First-principles data

[r2SCAN+U] spiroffite-type Co₂Te₃O₈: electron effective mass m* = 2.60 m_0
[r²SCAN] CuF2 [Pbcn]: electron effective mass m* = 4.80 m_0
[r²SCAN] K₃TlCr₂O₈ (potassium thallium chromium oxide) [P-3m1]: electron effective mass m* = 3.30 m_0
[r2SCAN+rVV10] AlH₅ (aluminum hydride) [P2/m]: electron effective mass m* = 0.41 m_0